r²SCAN predicts that a neutral La vacancy in La2ZrO5 (Pnma) has a change of the net moment by a vacancy of 1 μB.

r2SCAN+rVV10 gives a neutral missing Ba atom in Ba<sub>3</sub>BO<sub>3</sub>As (P6<sub>3</sub>/mmc, hexagonal) a change of the net moment by a vacancy of 0.99 μB.

HSE predicts that a neutral missing S atom in ordered Mg<sub>0.5</sub>Hg<sub>0.5</sub>S (P-4m2, tetragonal) has a change of the net moment by a vacancy of 0.00 μB.

r²SCAN predicts that a neutral missing Co atom in Pt<sub>3</sub>Co<sub>3</sub>Ti<sub>2</sub> (Pmmm, orthorhombic) has a change of the net moment by a vacancy of -1.17 μB.

r²SCAN predicts that a neutral missing O atom in gamma-WFe<sub>2</sub>O<sub>6</sub> has a change of the net moment by a vacancy of 0.25 μB.

r²SCAN predicts that a neutral missing S atom in IrSbS (Pca2<sub>1</sub>, orthorhombic) has a change of the net moment by a vacancy of 0.00 μB.

r²SCAN predicts that a neutral missing Ta atom in TaYGe (P4/nmm, tetragonal) has a change of the net moment by a vacancy of -1.11 μB.

r2SCAN+rVV10 gives a neutral Al vacancy in Ga2AlN3 (Cmc21) a change of the net moment by a vacancy of 3 μB.

r2SCAN+rVV10 predicts that a neutral missing Tl atom in TlSm<sub>2</sub>Te (R-3m, rhombohedral) (remark: 4f moments left out) has a change of the net moment by a vacancy of 0.00 μB.

r2SCAN+rVV10 gives a neutral missing S atom in Ga<sub>2</sub>GeS (I-42d, tetragonal) a change of the net moment by a vacancy of 0.00 μB.

r2SCAN+rVV10 gives a neutral missing Sb atom in SbS<sub>2</sub> (C2/m, monoclinic) a change of the net moment by a vacancy of 0.00 μB.

r²SCAN predicts that a neutral missing Cu atom in Cu<sub>2</sub>SiTe<sub>3</sub> (Cc, monoclinic) has a change of the net moment by a vacancy of 0.00 μB.

DFT-LDA gives a neutral missing Ni atom in IrNi<sub>3</sub>Zr<sub>4</sub> (Pmm2, orthorhombic) a change of the net moment by a vacancy of 0.00 μB.

r²SCAN gives a neutral missing Cu atom in GaBe<sub>2</sub>CuTe<sub>4</sub> (I-42m, tetragonal) a change of the net moment by a vacancy of 0.00 μB.

r²SCAN predicts that a neutral missing Mg atom in Ag<sub>3</sub>Mg<sub>5</sub> (Im-3m, cubic) has a change of the net moment by a vacancy of 0.00 μB.

r²SCAN predicts that a neutral O vacancy in Ba4Zr3O10 (I4/mmm) has a change of the net moment by a vacancy of 0.00 μB.

r²SCAN gives a neutral O vacancy in Bi3(TeO6)(BO3) (P63) a change of the net moment by a vacancy of 0.00 μB.

r²SCAN predicts that a neutral Cu vacancy in RbCuSe4 (P212121) has a change of the net moment by a vacancy of 0.95 μB.

r²SCAN predicts that a neutral Ag vacancy in AgZn2GaSe4 (I-42m) has a change of the net moment by a vacancy of 0.00 μB.

r²SCAN gives a neutral missing Cu atom in TaCu<sub>2</sub>RbTe<sub>4</sub> (Ama2, orthorhombic) a change of the net moment by a vacancy of 0.00 μB.

r²SCAN gives a neutral missing vanadium atom in V<sub>6</sub>Sr<sub>8</sub>O<sub>19</sub> (Pmmm, orthorhombic) a change of the net moment by a vacancy of -2.53 μB.

r²SCAN gives a neutral missing N atom in AgLa<sub>3</sub>N (Cmcm, orthorhombic) a change of the net moment by a vacancy of 0.36 μB.

HSE predicts that a neutral O vacancy in Ag2O3 (Fdd2) has a change of the net moment by a vacancy of 0.00 μB.

r2SCAN+U gives a neutral missing O atom in Mn<sub>8</sub>Ba<sub>8</sub>O<sub>23</sub> (Amm2, orthorhombic) a change of the net moment by a vacancy of 0.00 μB.

r²SCAN gives a neutral O vacancy in PbB4O7 (Pmn21) a change of the net moment by a vacancy of 0.00 μB.

r²SCAN predicts that a neutral missing Ba atom in Ag<sub>3</sub>MgBa<sub>4</sub> (Pmm2, orthorhombic) has a change of the net moment by a vacancy of 0.36 μB.

r²SCAN gives a neutral Ag vacancy in AgSbTe (Pnma) a change of the net moment by a vacancy of 0.00 μB.

r²SCAN predicts that a neutral missing Sb atom in Rh<sub>6</sub>La<sub>3</sub>Sb<sub>5</sub> (Pmmn, orthorhombic) has a change of the net moment by a vacancy of 0.00 μB.

HSE06+D3 gives a neutral missing Se atom in bismuth diselenide (C2/m, monoclinic) a change of the net moment by a vacancy of 0.00 μB.

r²SCAN predicts that a neutral missing O atom in MoSc<sub>2</sub>O<sub>6</sub> (P4<sub>2</sub>/mnm, tetragonal) has a change of the net moment by a vacancy of 2 μB.

r²SCAN predicts that a neutral missing O atom in Mn<sub>2</sub>BiO<sub>6</sub> (P-31m, trigonal) has a change of the net moment by a vacancy of 0.00 μB.

r²SCAN gives a neutral missing Ga atom in GaCsP (Immm, orthorhombic) a change of the net moment by a vacancy of 0.00 μB.